Computed values

| Compound | System | Method | Remark | Initial-state O 1s binding-energy shift (relative to its element's mean in the defect-free film) [eV] | Initial-state O 1s binding-energy shift (relative to the same atom without the defect) [eV] |
|---|---|---|---|---|---|
| amorphous oxide with a metal composition of In:Ga:Zn = 1:4:1 | O atom (bonded to 1 In, 2 Ga and 1 Zn; to 1 In and 2 Ga without the defect; 2.52 Å from the defect) at an O vacancy holding two H (charge 0; as two H on metals; the missing O was bonded to 3 Ga and 1 Zn; nearest metals Ga at 1.7 Å, Ga at 2.0 Å, Ga at 2.4 Å, Zn at 2.7 Å and Ga at 3.5 Å) | DFT-r2SCAN | not checked against measurements; a learned potential made the glass; with the core hole its sign may differ | -0.51 | -0.16 |
| amorphous Ga-Zn oxide (Ga:Zn = 2:1) | O atom (neighbours Ga at 1.83 Å (which has 3 O), Zn at 1.90 Å (4 O), Zn at 1.97 Å (4 O); 1.8 Å from the defect) at an O vacancy with one H 3.5 Å away (charge -1; as H on metal; the missing O was bonded to 2 Ga and 1 Zn; the metals nearest to the vacant site are Ga at 1.3 Å, Ga at 1.8 Å, Zn at 2.1 Å, Ga at 3.2 Å and Ga at 3.5 Å) | DFT-r2SCAN | not checked against measurements; a learned potential made the glass; metals trap two of the electrons; without the cell's charged background, about 0.2 eV higher per unit of positive charge; with the core hole its sign may differ | -0.96 | -0.97 |
| amorphous InGaZnO4 (a-InGaZnO4) | O atom (bonded to 1 In, 2 Ga and 1 Zn; 2.58 Å from the defect) at an O vacancy with one H 2.6 Å away (charge -1; as H on metal; the missing O was bonded to 1 In, 1 Ga and 1 Zn; the metals nearest to the vacant site are In at 1.5 Å, Ga at 1.6 Å, Ga at 2.6 Å, Ga at 3.5 Å and Ga at 3.6 Å) | DFT-r2SCAN | not checked against measurements; a learned potential made the glass; the structure isn't a minimum in HSE06; metals trap two of the electrons, and in HSE06 such forms are almost never as stable as charge +1; without the cell's charged background, about 0.2 eV higher per unit of positive charge; with the core hole its sign may differ | -0.28 | -0.21 |
| amorphous oxide with a metal composition of In:Ga:Zn = 3:2:1 | O atom (bonded to 2 In and 1 Ga; to 2 In, 1 Ga and 1 Zn without the defect; 3.64 Å from the defect) at interstitial H (charge -1; as a hydroxyl; nearest metals Ga at 2.3 Å, Ga at 2.5 Å, In at 2.6 Å, In at 3.1 Å and In at 3.2 Å) | DFT-r2SCAN | not checked against measurements; a learned potential made the glass; metals trap two of the electrons, and in HSE06 such forms are almost never as stable as charge +1; includes a lasting rearrangement of the glass; without the cell's charged background, about 0.2 eV higher per unit of positive charge; with the core hole its sign may differ | -0.17 | 0.03 |
| amorphous InGaO_x (In/Ga = 1/5) | O atom (bonded to 3 Ga; 3.90 Å from the defect) at an O vacancy holding one H (charge -1; as H on metal; the missing O was bonded to 1 In and 2 Ga; nearest metals Ga at 1.4 Å, Ga at 1.6 Å, In at 2.4 Å, Ga at 2.8 Å and Ga at 3.4 Å) | DFT-r2SCAN | not checked against measurements; a learned potential made the glass; metals trap two of the electrons, and in HSE06 such forms are almost never as stable as charge +1; without the cell's charged background, about 0.2 eV higher per unit of positive charge; with the core hole its sign may differ | -0.79 | -0.13 |